a short-circuited capacitor of tetragonal P4mm BaTiO3(001) with Co-terminated CoAl(001) electrodes (17 cation planes thick, ending in TiO2, CsCl-type CoAl strained to fit the film, abrupt single-domain model, at the interface that the polarization points toward) was studied in r2SCAN+rVV10 (remark: not checked against measurements), where its number of contacts per unit area between film O and electrode Co atoms equals 12.7 per nm², its length of the shortest contact between oxygen in the film and cobalt in the electrode equals 1.88 Å, its ⟨d⟩ of O(film)–Co(electrode) contacts equals 1.88 Å, its number of contacts per unit area between film Ti and electrode Co atoms equals 25.4 per nm², its length of the shortest contact between titanium in the film and cobalt in the electrode equals 2.66 Å and its ⟨d⟩ of Ti(film)–Co(electrode) contacts equals 2.66 Å.